First-principles data

r²SCAN+rVV10 run on NaO2Br (P21/c), neutral O interstitial, 32-atom cell, from the pure elements finished: formation energy = -0.28 eV
DFT (PBEsol) run on SrZn2Al2 intermetallic (I4/mmm, no. 139), (100)-oriented surface, 8.4 Å thick film (remark: doubtful) finished: density of states N(E) averaged over approximately E_F ± 0.2 eV = 0.468 states/eV per atom
r2SCAN meta-GGA run on LaPd6Bi intermetallic (P4/mmm, no. 123), neutral Pd vacancy (next to 4 La and 8 Pd), cell size N_atoms = 32 finished: density of states N(E) averaged over approximately E_F ± 0.4 eV = 0.378 states/eV per atom
r2SCAN meta-GGA run on niobium nickel silicide NbNiSi (Pnma, no. 62), (100)-oriented surface, 9.3 Å thick film finished: mean nearest-neighbour (NN) spacing = 2.376 Å, extent of the slab's atomic coordinates along the surface normal = 8.529 Å, shortest nearest-neighbor distance = 2.254 Å
rev-vdW-DF2 run on Ga2S2Te (C2/m, no. 12) finished: mean atomic volume = 21.6 A^3/atom
DFT (PBEsol) run on silver nickel gallium fluoride AgNi2GaF8 (Cmmm, no. 65) finished: G_Hill = 25.59 GPa, Young's modulus (Voigt–Reuss–Hill average) = 71.04 GPa, largest atomic spin magnetic moment = 1.642 Bohr magnetons, VRH Poisson's ratio = 0.388, longitudinal sound velocity v_l (polycrystalline) = 5.235 km s⁻¹, shear sound speed (polycrystalline) = 2.239 km s⁻¹
DFT (PBEsol) run on Au5Ag intermetallic (P4/mmm, no. 123), neutral interstitial C atom, cell size N_atoms = 24 finished: density of states N(E) averaged over approximately E_F ± 0.4 eV = 0.317 states/eV per atom
MACE-MPA-0 (machine-learned potential) run on Ti6V6Cr2Cu intermetallic (Fmmm, no. 69) finished: E_form = 0.02 eV atom⁻¹
PET-OMat-S (machine-learned potential) run on TiZnBi intermetallic (I4/mmm, no. 139) (remark: without LO-TO splitting) finished: highest phonon wavenumber at q = 0 (without LO–TO splitting) = 234 cm-1
rMS-RPBEl run on Ru4Ir5 intermetallic (I4/mmm, no. 139), (110)-oriented surface, 11.4 Å thick film (remark: doubtful: it includes the strain energy of another functional's geometry) finished: surface energy σ = 3.51 J m-2
DFT (PBEsol) run on V2Pt9Ag intermetallic (P4/mmm, no. 123) finished: density of states N(E) averaged over approximately E_F ± 0.4 eV = 0.975 states/eV per atom, electron spin polarization in an energy window around E_F = 23.83 %, largest atomic spin magnetic moment = 0.524 Bohr magnetons
HSE06 hybrid DFT run on PbSnSTe(010) surface (P21/m, no. 11), 8.6 Å thick film finished: theoretical lowest direct bandgap = 1.689 eV